DFT results

Compound, Symmetry, Case, Functional, Result
lanthanum nickel tin silicide LaNi2SnSi, No. 107, -, PBE, lattice parameter a 4.273 Å; cell parameter along the c axis 10.27 Å
scandium indium aluminum nitride ScIn3Al2N6, No. 156, -, PBE, lattice parameter a 3.415 Å; cell parameter along the c axis 16.61 Å
Mo2 S2 Se1 Te1, No. 156, -, r²SCAN+rVV10, lattice parameter a 3.296 Å; cell parameter along the c axis 26.02 Å
cubic Laves phase LuAl2, -, "Ca(Lu), 1 in 8", r2SCAN, lattice parameter a 7.737 Å; average nearest-neighbor distance at the 16-coordinate dopant site 3.276 Å; atomic volume change ΔΩ/Ω0 1.115 %
Cd1 Se1 Te1 Zn1, No. 156, -, PBE, lattice parameter a 4.366 Å; cell parameter along the c axis 21.58 Å
Ge1 Se1 Sn2 Te2, No. 156, -, PBE, lattice parameter a 4.339 Å; cell parameter along the c axis 11.00 Å
LuTiN2, P4/mmm, "C substituting for N (next to 2 Lu and 4 Ti), 1 in 16", PBEsol, lattice parameter a 3.167 Å; cell parameter along the c axis 4.457 Å; average nearest-neighbor distance at the 6-coordinate dopant site 2.210 Å; atomic volume change ΔΩ/Ω0 0.510 %
hafnium(IV) oxide, No. 29, "Zr(Hf), 12.5% Zr", PBE, lattice parameter a 5.292 Å; unit cell dimension b 5.073 Å; cell parameter along the c axis 5.103 Å; average nearest-neighbor distance at the 7-coordinate dopant site 2.176 Å; atomic volume change ΔΩ/Ω0 0.207 %